Simulation summary

## hexagonal GdInO₃, Mn_In defect, 1 out of 6
OFR2 results
total spin moment m_s of the cell: 46 μ_B
highest spin moment of any atom: 6.648 μ_B

## Al₇As₂Sb₅ in P1, triclinic, neutral Sb_Al defect (site 7 of 7), supercell size: 42 atoms
r²SCAN+D3(BJ)-ATM results
remark: doubtful
total spin moment m_s of the cell: 0.221 μ_B
highest spin moment of any atom: 0.026 μ_B

## SrAl₄O₇ in C2/c, monoclinic, Mo_Sr defect, 1 out of 4
r²SCAN+rVV10 results
total spin moment m_s of the cell: 4 μ_B
highest spin moment of any atom: 2.597 μ_B

## MgRhF₆ in R3̄, rhombohedral, Sb_Rh defect, 1 out of 4
EV93 results
total spin moment m_s of the cell: 2.001 μ_B
highest spin moment of any atom: 0.473 μ_B